Task: estimate the RPBE//r2SCAN+rVV10 result for the etch step (*Ge)(*GeH)GeBr2 → the surface without it + GeBr2(g) (GeBr2 leaving; once the site has reacted with 1 HBr) on Ge(110), with one H on each top Ge atom (1.36 nm² cell) (remark: r2SCAN+rVV10 missed its lab check on desorption).
Answer: ΔE for the reaction giving separated products -0.90 eV and desorption energy E_des of the volatile product -0.13 eV

Task: estimate the HSE06 on r2SCAN geometries result for an O atom (bonded to 3 In and 1 Zn; 3.08 Å from the defect) at an O vacancy holding two H (charge +2; as one H on metal and a hydroxyl; the missing O was bonded to 1 In and 2 Zn; nearest metals Zn at 1.7 Å, In at 2.1 Å, Zn at 2.5 Å, In at 3.4 Å and In at 3.5 Å) in amorphous In-Zn oxide (In:Zn = 2:1) (remark: such values missed their lab check; a learned potential made the glass; the sign means little, as η is near 1).
Answer: oxygen-17 quadrupolar coupling C_Q 2.92 MHz

Task: estimate the r2SCAN+rVV10//rev-vdW-DF2 result for the reaction Hf(NH3)F* → Hf(NH3)* + F* on Hf/N-terminated HfN(100) (remark: this method puts whole depositions too far uphill).
Answer: surface reaction energy ΔE, each adsorbate in its own cell 0.46 eV

Q: What does HSE06 give for K on B's site in Al7BN8 [Cm] (an ordered alloy)?
A: The nearest-neighbor K-N distance (charge state 0) is 2.38 Å, the displacement of K from the lattice site in charge state 0 is 0.06 Å, the nearest-neighbor K-N distance (charge state -1) is 2.36 Å, the displacement of K from the lattice site in charge state -1 is 0.11 Å, the nearest-neighbor K-N distance (charge state -2) is 2.44 Å and the displacement of K from the lattice site in charge state -2 is 0.12 Å.

Q: What does r2SCAN+rVV10 give for Zn_3 cluster on Si(100)-(2×1) with H on both dimer atoms, one apiece (most favorable lying-down configuration)?
A: The shortest Zn-Zn distance in the cluster is 2.59 Å, the nearest-neighbor distance to a surface H atom is 2.67 Å, the total Bader charge of the cluster is 0.35 e, the total Hirshfeld spin moment of the cluster is 0.0 μB and the adhesion energy relative to the free cluster frozen in its supported geometry (positive = bound) is 1.22 eV.

Q: What does r2SCAN+rVV10 give for a free-standing α-Al2O3(10-10) slab (corundum, R-3c) with 12 cation layers (orientation given for a 4.8 × 4.8 × 13.0 Å bulk cell, top and bottom each with 2 × (O exchanged for 2 F) per 62 Å²) (remark: not checked against measurements)?
A: The mean d(M–F_2c) at the surface is 1.85 Å, the mean Bader charge of 2-coordinate fluorine at the surface is -0.88 e, the mean d(M–O_2c) at the surface is 1.74 Å, the mean Bader charge of 2-coordinate oxygen at the surface is -1.62 e, the mean d(M–O_3c) at the surface is 1.83 Å and the mean Bader charge of 3-coordinate oxygen at the surface is -1.64 e.

Task: estimate the r2SCAN+rVV10 result for the reaction O-SiMe(OMe)2* + H2O → O-SiMe(OH)(OMe)* + MeOH (co-reactant's ligand exchange; following O-H* + SiMe(OMe)3 → O-SiMe(OMe)2* + MeOH; the grafted Si is bonded to one O of the surface) on α-cristobalite SiO2(101) with a single-silanol surface concentration of 4.9 × 10¹⁴ cm⁻² (simulation box cross-sectional area: 1.63 nm2).
Answer: saddle-point imaginary-mode frequency (lower bound) 461 cm⁻¹

Q: What does HSE06 give for Ga interstitial near the amorphous Al2O3/amorphous InGa3Zn2O8 interface (depth 1.8 Å in amorphous InGa3Zn2O8 measured from interface 1, bonds to 4 O in the +3 charge state and to 3 O and 1 Zn in the +1 state) (remark: one site in one model; one charge is only metastable; the glass itself may hold the carrier; includes a wider rearrangement of the stack; not converged with the cell's size; an unsure charge correction; its depth differs with its charge; this method missed its lab check)?
A: The thermodynamic transition level ε(+3/+2) relative to the valence band maximum of amorphous InGa3Zn2O8 is 3.42 eV, the trap level (+3/+2) below E_C of a-InGa3Zn2O8 is -0.56 eV, the thermodynamic transition level ε(+3/+2) relative to the valence band maximum of amorphous Al2O3 is 3.17 eV and the trap level (+3/+2) below E_C of a-Al2O3 is 2.27 eV.

Task: estimate the HISS result for Si substituting for Ga near the Si3N4/GaN interfaces on both polar faces (depth 3.3 Å in the GaN, Ga-polar (0001) face against Si3N4, interface 1) (remark: one site in one model; shallow levels aren't counted).
Answer: lowest-energy charge state with the Fermi level at the GaN valence band edge 1 e and lowest-energy charge state with the Fermi level at the GaN CBM -1 e

Q: What does HSE06 give for silicon substituting for hafnium complexed with interstitial nitrogen in m-hafnia (charge +2, spin 1/2, about C1 symmetry, nucleus: O with 1 N at 1.32 Å and 3 Hf at 2.26 to 2.74 Å, 1.32 Å from the atom with the most spin)?
A: The p-orbital spin population in the atom's PAW sphere is 0.089 electrons.

Task: estimate the HSE06 on r2SCAN geometries result for a Ga atom (bonded to 4 O; to 5 O without the defect; 2.64 Å from the defect) at interstitial H (charge +1; as a hydroxyl; nearest metals Ga at 2.3 Å, Ga at 2.6 Å, In at 2.7 Å, Zn at 3.2 Å and In at 3.2 Å) in amorphous In-Ga-Zn oxide (In:Ga:Zn = 4:1:1) (remark: such values missed their lab check; a learned potential made the glass).
Answer: ⁷¹Ga quadrupolar coupling constant C_Q 17.7 MHz

Task: estimate the r2SCAN with HSE06 band edges result for interstitial manganese in Pb2ZrTiO6 (PZT 50/50) [R3m] (remark: a lower state may be missing; less sure for a partly filled d or f shell; the host's gap is unsure).
Answer: E(+3/+4) - E_VBM 0.78 eV, E_CBM - E(+3/+4) 3.10 eV, E(+2/+3) - E_VBM 2.53 eV, E_CBM - E(+2/+3) 1.35 eV, E(+1/+2) - E_VBM 3.18 eV and E_CBM - E(+1/+2) 0.70 eV

Task: estimate the TASK on r2SCAN geometries result for Si3Ge (P-4m2) with Se on 2.08% of the Si sites (7.5×10²⁰ cm⁻³) (ordered alloy, periodic array of neutral dopants, site beside 2 Si and 2 Ge, at the undoped r2SCAN lattice, site symmetry mm2, no spin-orbit coupling) (remark: not checked against measurements; another form is close in energy, and other methods may prefer it; its carriers are neither clearly free nor bound).
Answer: computed doping-induced change in the separation of the host-like conduction and valence band edges 0.035 eV

Task: estimate the r2SCAN+rVV10 result for a gain peak (mostly the C-H stretch of CH3 bonded to N; the 3rd highest in wavenumber of 4 such) in the infrared difference spectrum (after less before, reacting groups only, field normal to the surface, 20 cm-1 line width) of the step Ta(NMe2)5 → Ta(NMe2)4* + NMe2* on bare Ru(0001) (1.0 nm² cell) (remark: not checked against measurements; the product may have lower forms).
Answer: ΔI_IR gained per cell (equal-height single line) 34 km/mol

Q: What does r2SCAN-D4//ωB97X-D3(BJ) give for gaseous CrO2(OiPr)2 (name: diisopropoxodioxochromium) (remark: not checked against measurements; the double hybrid and the other functionals disagree)?
A: The vertical ionization energy is 9.62 eV, the EA_v is 1.20 eV, the adiabatic electron affinity is 2.15 eV and the anion VDE is 2.79 eV.

Task: estimate the r²SCAN result for H on P's site in GaAl3P4 [P-43m] (an ordered alloy).
Answer: Bader charge of the H atom in charge state +2 -0.80 e, Bader charge of the H atom in charge state 0 -0.84 e, Bader charge of the H atom in charge state -1 -0.87 e and Bader charge of the H atom in charge state -2 -0.88 e